{"compound": "thermal ALD of Ru on Ru(10-11) using Ru(dmbd)(CO)3 and O2", "system": "doses: 10 Pa for 2 s then 100 Pa for 10 s, with 5 s purges, dmbd: 2,3-dimethylbutadiene", "method": "a mean-field microkinetic model on RPBE//rev-vdW-DF2 (worse than guessing on published processes)", "remark": "this model missed its lab check; the precursor already loosens a ligand as it lands; the model has no sink for the precursor's carbon, so any that stays limits growth; saturation is unsure, as dense layers rebuild the surface", "lower limit of the ALD temperature window (scanned from 50 to 400 °C) [°C]": 175}
{"compound": "thermal atomic layer deposition of platinum on Pt(111) from platinum acetylacetonate (Pt(acac)2) and NH3", "system": "doses: 10 Pa for 2 s then 100 Pa for 10 s, with 5 s purges, acac: acetylacetonate", "method": "a mean-field microkinetic model on r2SCAN+rVV10//rev-vdW-DF2 (worse than guessing on published processes)", "remark": "this model missed its lab check; the model has no sink for the precursor's carbon, so any that stays limits growth", "lower limit of the ALD temperature window (scanned from 50 to 400 °C) [°C]": 300}
{"compound": "thermal ALD of Rh on Rh(100) from Rh(CH2CHCHCH2)Cp, then O3, then H2", "system": "doses: 10 Pa for 2 s then 100 Pa for 10 s then 100 Pa for 10 s, with 5 s purges", "method": "a mean-field microkinetic model on optB88-vdW//rev-vdW-DF2 (worse than guessing on published processes)", "remark": "this model missed its lab check; the precursor already loosens a ligand as it lands; the model has no sink for the precursor's carbon, so any that stays limits growth; saturation is unsure, as dense layers rebuild the surface; the window has gaps", "lower limit of the ALD temperature window (scanned from 50 to 400 °C) [°C]": 50}
{"compound": "thermal ALD of Ir on Ir(100) using CpIr(1,3-butadiene) and H2", "system": "doses: 10 Pa for 2 s then 100 Pa for 10 s, with 5 s purges", "method": "a mean-field microkinetic model on rev-vdW-DF2 (worse than guessing on published processes)", "remark": "this model missed its lab check; the model has no sink for the precursor's carbon, so any that stays limits growth; the precursor may go on decomposing, so the real window may end far lower; the film may be impure; near this end, the cycles swing, perhaps falsely, and their mean is taken", "lower limit of the ALD temperature window (scanned from 50 to 400 °C) [°C]": 275}
{"compound": "two-step thermal ALD cycle Ni(dmap)2 → N2H4 depositing Ni on Ni(111)", "system": "doses: 10 Pa for 2 s then 100 Pa for 10 s, with 5 s purges, dmap: 1-dimethylamino-2-propoxide", "method": "a mean-field microkinetic model on rev-vdW-DF2 (worse than guessing on published processes)", "remark": "this model missed its lab check; may miss an oxide, with no Hubbard U; the model has no sink for the precursor's carbon, so any that stays limits growth; saturation is unsure, as dense layers rebuild the surface; rests on which adsorbates are assumed to crowd each other; the precursor may go on decomposing, so the real window may end far lower; the film may be impure", "lower limit of the ALD temperature window (scanned from 50 to 400 °C) [°C]": 300}